| crystal | space group | functional | absorption threshold for vertical transitions at α = 1 μm⁻¹ [eV] | calculated E_onset − Eg [eV] | absorption threshold for vertical transitions at α = 10 μm⁻¹ [eV] | direct absorption coefficient at 589 nm [per μm] | ideal PCE at 0.5 μm absorber thickness (direct transitions only) [%] |
|---|---|---|---|---|---|---|---|
| LiAl2(OH)6Cl | P63/mcm | r2SCAN+rVV10 shifted to the HSE06 gap | 6.74 | 0.07 | 7.33 | 0.00 | 0.0 |
| Fr3Bi2Cl9 | P-3m1 | r2SCAN+rVV10 shifted to the HSE06 gap | 3.90 | 0.03 | 4.20 | 0.00 | 0.1 |
| C3H12BiCl3N6S3 | Cc | r2SCAN shifted to the HSE06 gap with spin–orbit coupling | 3.28 | 0.01 | 3.30 | 0.00 | 2.4 |
| C8H6N4O8 | P2_1/c | r2SCAN+rVV10 shifted to the HSE06 gap | 4.86 | 0.02 | 4.94 | 0.00 | 0.0 |
| K2LiTl3Cl6 | C2/m | r2SCAN+rVV10 shifted to the HSE06 gap | 4.57 | 0.34 | 4.88 | 0.00 | 0.0 |
| Ca3Cr3(PO4)4 | P-1 | r2SCAN+U shifted to the HSE06 gap | 4.62 | 0.08 | 6.97 | 0.00 | 0.0 |
| K3BSe3 | C2/c | r2SCAN+rVV10 shifted to the HSE06 gap | 3.78 | 0.63 | 4.10 | 0.00 | 0.6 |
| Na2CePuBr8 | P2/m | r2SCAN+U shifted to the HSE06 gap | 4.99 | 1.52 | 5.96 | 0.00 | 0.0 |
| KNaPu2Br8 | P2/m | r2SCAN+rVV10 shifted to the HSE06 gap | 3.93 | 0.49 | 5.92 | 0.00 | 0.2 |
| K3LaGe2O7 | P6_3/mmc | r2SCAN shifted to the HSE06 gap | 5.61 | 0.79 | 6.30 | 0.00 | 0.0 |
| K2CaSnS4 | I-42m | r2SCAN+rVV10 shifted to the HSE06 gap | 3.64 | 0.04 | 3.97 | 0.00 | 0.7 |
| Ca2AcUS6 | R3 | r2SCAN+rVV10 shifted to the HSE06 gap | 3.29 | 0.53 | 3.42 | 0.00 | 2.7 |